DFT results

| compound | space group | theory | result |
|---|---|---|---|
| CaMgO₄ | P2₁/c, monoclinic | DFT-PBEsol | average distance from Ca to its 6 nearest neighbors 2.330 angstrom |
| CaCd₂C₃N₆ | C2/m, monoclinic | DFT-PBEsol | average distance from Ca to its 6 nearest neighbors 2.429 angstrom; average distance from Cd to its 6 nearest neighbors 2.368 angstrom |